Calculated properties

crystal & symmetry & case & method & average sphere-integrated spin moment magnitude per Ir atom [μB] \\
\hline
Sn0.25Ir0.75O2 & P4_2/mnm, No. 136 & randomly substituted solid solution & DFT-r2SCAN & 0.14 \\